1. an N vacancy near the interface of SiO2 on the polar faces of Al0.25Ga0.75N, 5.8 Å into the Al0.25Ga0.75N from interface 2, the N face, (000-1), of Al0.25Ga0.75N against SiO2, at a site bonded to 2 Al + 2 Ga: TASK (remark: one site in one model; a metastable level in HSE06; includes a wider rearrangement of the stack; not converged with the cell's size; an unsure charge correction; the same calculation in HSE06 missed its lab check) E_t − E_v (+3/+2), Al0.25Ga0.75N 0.47 eV
2. substitutional N on the O site near the interface of Al2O3 on Al0.25Ga0.75N(0001), Al2O3/Al0.25Ga0.75N interface #2 (N-polar, (000-1)), 4.5 Å on the amorphous Al2O3 side, bonded to 3 Al: TASK (remark: one site in one model; the same calculation in HSE06 missed its lab check) E_t − E_v (+1/0), Al0.25Ga0.75N 0.83 eV, E_t − E_v (0/-1), Al0.25Ga0.75N 1.32 eV
3. Ga substituting for Si near the Si3N4/Al0.25Ga0.75N interfaces on both polar faces, 2.8 Å into the amorphous Si3N4 from interface 2, the N face, (000-1), of Al0.25Ga0.75N against Si3N4, at a site bonded to 4 N: HSE (remark: one site in one model; one charge is only metastable; not converged with the cell's size; this method missed its lab check) E_t − E_v (-1/-2), Al0.25Ga0.75N 5.07 eV, E_C − E_t (-1/-2, Al0.25Ga0.75N) -1.35 eV, thermodynamic charge-state transition energy (-1/-2) measured from the valence band top of amorphous Si3N4 4.47 eV, trap level (-1/-2) below E_C of a-Si3N4 -0.02 eV